Task: estimate the DFT-HSE06 result for the ordered Ga0.5Al1.5O3 (001) surface (P-1, no. 2) (Al2O4 termination above GaAl, from the bulk band edges).
Answer: IP 7.81 eV

Task: estimate the DFT-r2SCAN result for the ZnAl4O7 (100) surface (C2/c, no. 15) (half a plane of ZnO termination above AlO2).
Answer: E_surf 1.36 J/m^2

Q: What does r2SCAN+rVV10 with HSE06 band edges give for the H_i defect in digallium pentatelluride (Ga2Te5) (Cmc21, no. 36)?
A: The (1+/1−) CTL above the VBM is 0.55 eV and the (1+/1−) CTL below the CBM is 0.69 eV.

Q: What does DFT-HSE06 give for the (001) surface of Ga2SbP (I-42d) (ending in half a plane of Ga over SbP, from the bulk band edges)?
A: The IP is 4.82 eV.

Q: What does r2SCAN+rVV10 with HSE06 band edges give for the Cd_Mg defect in MgCdTeSe (R3m, no. 160) (optimal growth conditions for forming the defect) (remark: Its formation energy is below zero at every Fermi level, so either the crystal takes up this defect in bulk, or a competing phase that would limit it isn't listed)?
A: The defect formation energy at the valence band maximum (q = 0) is -0.20 eV.

Task: estimate the DD-RSH-CAM result for N vacancy in SrMgP3O2N5 (P21/c) (site 4e at 0.32 0.02 0.7) (remark: further charges may be stable).
Answer: (2−/3−) CTL above the VBM 6.72 eV and (2−/3−) CTL below the CBM 0.22 eV

Q: What does r2SCAN+rVV10 give for the InSb2Te4 (10-110) surface (R-3m, no. 166) (Te termination above Sb)?
A: The average surface stress (f_xx + f_yy)/2 (positive in tension) is 0.2 N/m.

Q: What does r2SCAN+rVV10 with HSE06 band edges give for the Fe_Ca defect in anti-Ruddlesden-Popper Ca4Sb2O (I4/mmm, no. 139) (Wyckoff site 4c, atomic coordinates 0, 0.5, 0)?
A: The no. of unpaired electrons for defect charge 0 is 4 and the no. of unpaired electrons for defect charge -1 is 3.